Simulation summary

Within PBEsol on r2SCAN geometries, substitutional V on the Cu site in amorphous Cu50Zr50 (mean over sites) (remark: not checked against measurements; a learned potential made the glass; only 1 site gave a value; sites were chosen for an easy hop of the host's atom) is found to have an attractive interaction energy with a neighbouring Cu vacancy (negative if repulsive) of -0.04 eV and an energy barrier for hopping into an adjacent Cu vacancy of 0.17 eV.